Task: estimate the r2SCAN ΔSCF result for a Zn atom (with a share of the trapped electrons; neighbours O at 2.03, 2.13 and 2.15 Å; nearest metal Ga at 2.51 Å; 1.64 Å from the defect) at an O vacancy holding one H (charge -1; as H on metal; the missing O was bonded to 1 Ga and 2 Zn; nearest metals Zn at 1.6 Å, Ga at 1.7 Å, Zn at 2.1 Å, Zn at 2.8 Å and Zn at 3.7 Å) in a-InGaZnO4 (low density, 5.24 g/cc) (remark: not checked against measurements; a learned potential made the glass; it may ionize in a larger cell; metals trap two of the electrons, and in HSE06 such forms are almost never as stable as charge +1; without the cell's charged background, about 0.2 eV higher per unit of positive charge).
Answer: core-electron binding energy shift ΔCEBE of Zn 2p from the Zn mean in the defect-free film -0.05 eV